First-principles data

crystal, space group, theory, remark, result
Ga4 Pt1 Rh3 Y2, P-4m2, r²SCAN, -, D(E_F) with spin-orbit interaction 0.45 per eV per atom
SrMgPd2Zn, I-4m2, r²SCAN, "metallic, and in good metals electrons carry most of the heat", electronic contribution to the thermal conductivity at 300 K (Wiedemann–Franz law) 77 W/mK; K/G 3.02; longitudinal sound velocity 4.00 km/s; transverse speed of sound 1.92 km/s; average elastic wave velocity v_m 2.15 km/s; T_D 233 K; theoretical minimum κ_L 0.58 W/mK
ScNiRhPd, Pmmm, r²SCAN, -, real part of the relative permittivity at 633 nm 8.7; imaginary part of the relative permittivity at 633 nm 21
N1 Sc2 Si2 Y2, I4/mmm, r²SCAN, -, average QTAIM charge of Y 1.66 e; average QTAIM charge of Sc 1.59 e; average QTAIM charge of Si -2.28 e; average QTAIM charge of N -1.94 e
ZrCo2Al5, I4/mmm, r²SCAN, -, magnitude of C_Q(Co) 28.8 MHz; frequency of the uppermost Co NQR line 6.18 MHz
Cr2 La1 P2, I4/mmm, r²SCAN, -, R(450 nm) 40 %; R(550 nm) 47 %; R(633 nm) 46 %; R(650 nm) 46 %
Ce1 Cs1 Nb2 O7, P4/mmm, r2SCAN+U, -, largest local spin moment inside an integration sphere 0.95 μB
PtCu5Zn6, Immm, r²SCAN, -, optical absorption per unit volume of a small spherical particle in water between 400 and 700 nm 27 μm²/μm³; optical absorption per unit volume of a small spherical particle in water between 700 and 1350 nm 0.99 μm²/μm³
Al1 Au3, Immm, r²SCAN, -, maximum ρλ over the transport axes 18.7 ×10⁻¹⁶ Ω m²
CsMgPdCl6, C2, r2SCAN+rVV10, -, m*_DOS (electrons) 6.2 m_0; conduction band effective density of states N_c at 300 K 3.8e+20 cm^-3; energy difference from the first conduction band to the next with the same spin 4.15 eV; absolute energy difference between the majority- and minority-spin conduction band edges 0.18 eV; hole effective mass m_p* 12 m_0; hole DOS effective mass 6.0 m_0
Ba1 Mg1 Na2 O8 P2, P-3, r²SCAN, -, bandgap pressure coefficient α_P 87.6 meV/GPa; calculated band-gap deformation potential dE_g/d ln V -7.58 eV; calculated rate of change of the minimum vertical gap with the natural logarithm of volume -7.90 eV; bulk modulus 86.6 GPa
Mn1 Ru1 V1 Zn1, F-43m, r²SCAN, -, optical absorption per unit volume of a small spherical particle in water between 400 and 700 nm 9.4 μm²/μm³; optical absorption per unit volume of a small spherical particle in water between 700 and 1350 nm 5.0 μm²/μm³
Ra2CoB6O12, R-3, r2SCAN+U, -, mean Bader atomic volume of radium 26.8 Å^3; mean Bader atomic volume of cobalt 9.6 Å^3; mean Bader atomic volume of boron 1.6 Å^3; mean Bader atomic volume of oxygen 14.8 Å^3
CsBaNp2O7, P4/mmm, HSE, -, calculated E_gap 2.27 eV
Al1 Ba1 Pt1 Sr1, R3m, r2SCAN+rVV10, -, zz component of the Ba electric-field-gradient tensor in its principal axis system -8.05 ×10²¹ V/m²; EFG asymmetry (Ba) 0.00; magnitude of C_Q(Ba) 46.0 MHz; frequency of the uppermost Ba NQR line 23.0 MHz; zz component of the Sr electric-field-gradient tensor in its principal axis system -0.67 ×10²¹ V/m²; EFG asymmetry (Sr) 0.00
Ac1 Al1 Ba1 Se4, P2_1/m, r2SCAN+rVV10, -, first-neighbor distance r(Al–Se) 2.36 angstrom; first-neighbor distance r(Ac–Se) 3.12 angstrom; first-neighbor distance r(Ba–Se) 3.25 angstrom